Calculated properties

* bare Mo(110), surface Mo atom (bonded to 10 Mo, and to Br of the adsorbate; level with the adsorbate-free surface's top heavy atom; one of 6 alike) beside intact adsorbed TiBr4, coverage 0.89 per nm²: r²SCAN on r²SCAN+rVV10 geometries (remark: partly dissociated, with a bond stretched by over 18%; at best metastable, as a reacted form is lower) Bader atomic charge q(Mo) in the electronic ground state 0.06 e, final-state Bader charge of Mo, including the core-hole charge -0.36 e, range (max − min) of Mo 3d5/2 shifts over like atoms in the initial-state approximation 0.06 eV
* cluster of 6 Sb atoms on a 4H-SiC(0001) surface whose top-layer Si atoms are each terminated by a single H, most stable structure that is 3D or stands on the surface: r²SCAN+rVV10 shortest intracluster Sb–Sb distance 2.85 Å, shortest bond length to surface H 3.19 Å, total Bader charge of the cluster 0.05 e, net Hirshfeld spin moment of the cluster 0.0 Bohr magnetons, adhesion energy relative to the free cluster frozen in its supported geometry (positive = bound) 0.62 eV
* perovskite BaTiO3 with 4 Y for Ba and 4 Al for Ti in 8 formula units, one quasi-random cell, stress-free, space group P1, pseudocubic axes a ≤ b ≤ c: PBEsol on r²SCAN+rVV10 geometries (remark: not checked against measurements) site-averaged aa component of the Ti Born effective charge tensor 5.95 e, mean Born effective charge Z*bb of Ti 6.07 e, ⟨Z*cc⟩ of Ti 5.51 e, site-averaged aa component of the Al Born effective charge tensor 3.44 e, mean Born effective charge Z*bb of Al 3.45 e, ⟨Z*cc⟩ of Al 3.44 e
* Si(111), with one H on each top Si atom, then modified (added H: 3.5 per nm²), recoil ejection of H from the surface, kick along the outward normal to the H atom, which has 1 H-Si bond to the surface and is outermost, 1.15 nm² cell at 0 K: r²SCAN+rVV10 on r²SCAN geometries (remark: the same calculation in r2SCAN missed its lab check on differences between elements' cohesive energies) energy required to fully detach neutral H without re-optimisation of any atomic positions 3.65 eV
* reaction Ti(CH3)2Cp2* → Ti(CH2)(CH3)Cp2* + H* on N/Ti-terminated TiN(100): harmonic transition-state theory on optB88-vdW//rev-vdW-DF2 (remark: the same calculation in rev-vdW-DF2 missed its lab check on barriers) log10 of the forward rate constant in s⁻¹ at 200 °C -0.8, log10 of the forward rate constant in s⁻¹ at 300 °C 1.3, log10 of the forward rate constant in s⁻¹ at 400 °C 2.8, base-10 logarithm of the per-site reverse rate constant in s⁻¹ at 300 °C and unit coverages 8.3, log10 of the reaction probability per gas-surface collision at 300 °C -7.1
* methylated silica glass (SiCOH) with three Si atoms per methyl group (simulation cell Si30C10O55H30), reaction Si-CH3 + CH3OH → Si-OCH3 + CH4 of one molecule with one Si-CH3 bond, one 1.83 Å bond taken as representative, with the attacked Si bonded to O at 1.61, 1.63, 1.65 Å and C at 1.83 Å and the leaving C bonded to 3 H and 1 Si at 110°, 111° and 112° to the bond: PBE0-D3(BJ) on r²SCAN+rVV10 geometries (remark: not checked against measurements; the glass is a bond-switching model) pre-reaction complex (PRC) formation energy from the free gas molecule and the empty glass host -0.44 eV
* Hf–O bond cleavage in the hafnium silicate cluster model Hf(OSiH3)2(OH)–OSiH3 by HF with H3O⁺ in aqueous solution, etchant conc. 1 M, its parts pre-associated, 3 added explicit waters, alternate to the lowest path located, metal takes up the entering group first: ωB97M-V/C-PCM//B3LYP-D4 (remark: this method missed its lab check; the metal has fewer neighbors than in many solids, so may react far more easily than its film; the metal may hold too few waters; ωB97M-V's barriers on metals are below measured ones; forms with a further bridge, which can be much lower, were left out) activation free energy at 25 °C (largest rise from the reactants or any earlier minimum) 29.9 kJ mol⁻¹
* clean Ni(111), ordered monolayer of the thiol C11H24S (R-SH → RS* + ½ H2, R = undecyl), packing density 4.81 molecules/nm², 1 per supercell: optB88-vdW on rev-vdW-DF2 geometries (remark: not checked against measurements) reaction energy per molecule relative to the uncoated surface and gas-phase molecules (negative = favorable) -2.84 eV
* gaseous SeH(NiPr2), name: (diisopropylamido)hydridoselenium: ωB97X-D3(BJ) Hirshfeld partial charge on selenium 0.05 e, q_Hirshfeld(terminal H on central Se) 0.02 e, Hirshfeld charge on the diisopropylamide ligand -0.07 e
* C-type (bixbyite) In2O3(111) without adsorbates, surface In atom (bonded to 5 O, and to Cl of the adsorbate; 0.9 Å below the adsorbate-free surface's top heavy atom; one of 2 alike) beside reacted TiCl4 (split into Cl3Ti (on In and O) and Cl (on In)), adsorbed at an areal density of 0.56/nm²: r²SCAN on r²SCAN+rVV10 geometries (remark: other products may be lower) Bader atomic charge q(In) in the electronic ground state 1.91 e, final-state Bader charge of In, including the core-hole charge 2.31 e
* MgZnO2 (space group Pmc2_1), Ge atom occupying a Mg lattice site, chemically ordered alloy, elemental reservoirs (Δμi = 0 for all species): HSE06 hybrid DFT (remark: not checked against measurements) formation energy with the Fermi level at midgap 1.45 eV, q minimizing the formation energy E_f(q) at EF = Eg/2 above the VBM 2 e, charge-state +2 formation energy (EF at the VB maximum) -2.41 eV
* wurtzite Zn0.67Mg0.33O(0001) capacitor with W-terminated WN(0001) electrodes under short-circuit boundary conditions, 8 cation planes thick, ordered alloy with zigzag chains of the rarer cation, NiAs-type WN strained to fit the film, single domain, at the interface that the polarization points toward: r²SCAN+rVV10 (remark: not checked against measurements; an interface reacted; the film reconstructed here) film–electrode spacing, measured from the outermost cations to the first electrode plane 2.43 Å, interface-plane rumpling on the electrode side 0.05 Å, area-normalized Bader charge of the adjacent half-electrode 2.29 e/nm², average net Bader charge of the outermost O in the film -1.37 e, largest outward offset of the film's O from its terminal cation layer 1.12 Å
* wurtzite GaN with Mg on 25% of the cation sites and Mo on 8.33% of the cation sites, stress-free, one quasi-random Ga32Mg12Mo4N48 cell, lowest unconstrained path found for polarization reversal in 48 formula units: r²SCAN+rVV10 V‡ per cation site 24.34 Å³, (c/a)_TS 1.619, calculated band gap (at the transition state) 0.57 eV
* aqueous silicon–silicon bond oxidation in the Si(OH)3–SiH2F cluster model of Si with peracetic acid as the oxidizer, microsolvated by 3 additional H2O, c(etchant) = 1 mol/L, oxidation in multiple steps: LC-ωPBE-D3(BJ)/SMD//B3LYP-D4 (remark: this method missed its lab check; a lower path may exist) activation free energy at 25 °C (largest rise from the reactants or any earlier minimum) 71.9 kJ mol⁻¹, base-10 logarithm of the per-bond Eyring rate in s⁻¹ at 25 °C and an etchant concentration of 1 mol L⁻¹ 0.2
* alpha-quartz SiO2 (space group P3_221), C–Mg defect pair (C_{O}–Mg_{Si}), lowest-energy structure taken separately for each charge: r2SCAN meta-GGA (remark: depends on the cell's size; not checked against measurements) V_rel (q = -1, EF = VBM) 6.4 Å³, relaxation volume for q = -1, EF at the CBM -8.5 Å³
* tetragonal ZrO2 (P42/nmc) in which aluminum takes 6.25% of the metal sites by successively filling neighboring metal planes normal to the polar phase's c axis and is compensated by vacancies at 1.56% of the oxygen positions, relaxed lattice, Zr30Al2O63 simulation cell: r²SCAN+rVV10 effective number of nearest neighbors of Al 4.0, mean bond length around Al 1.813 Å, effective number of nearest neighbors of Zr 6.5, mean bond length around Zr 2.146 Å, effective number of nearest neighbors of O 3.1, mean bond length around O 2.118 Å